DFT results

compound; system; theory; remark; electron affinity [eV]
GeBiInTe4; sheet, -1.2% uniaxial strain along a shortest lattice vector; GGA-PBE; doubtful: the cells may differ in a second way, such as a distortion that only some of them made, so their differences needn't come from the stated change; 5.08